ZrP2O6F2 in P-3m1, #164, two-dimensional (2D) nanosheet, 1 layer thick; DFT-r2SCAN; valence band maximum below the vacuum level: 8.33 eV
ScW5 in C2/m, #12; DFT-r2SCAN; crystallographic density Dx: 16.21 g/cm³; mean NN distance: 2.725 Å; a-axis length: 10.20 Å; unit-cell edge length b: 3.181 Å; lattice parameter c: 6.425 Å; angle between the a and c axes of the conventional cell: 108.6 deg